Calculated properties

A neutral vacant Al site in PtPdAl in Pnma (cell size N_atoms = 24) was studied in rev-vdW-DF2, where its DOS near EF (about ±0.4 eV) equals 0.388 states/eV per atom.
A neutral vacant F site in CsSnF2Br in Cm (35-atom cell, chemical potentials of the pure elements) was studied in r²SCAN (remark: doubtful: it includes the strain energy of another functional's geometry), where its E_form equals 4.9 eV.
The (11-20) facet of AgCu3Ni2Sn2 in R-3m (t_film = 6.4 Å) was studied in r²SCAN, where its surface energy γ equals 1.1 J/m2.
Within HSE, the (010) facet of BiTeS in C2/m (t_film = 8.5 Å) (remark: doubtful: it includes the strain energy of another functional's geometry) is found to have a surface energy γ of 0.2 J/m2.